Calculated properties

[r²SCAN] ScKP₂O₆ (space group P-31c, #163): theoretical band gap = 4.64 eV
[r²SCAN] NaOsSn₄ intermetallic (space group I4/mcm, #140): E_f = 0.01 eV/atom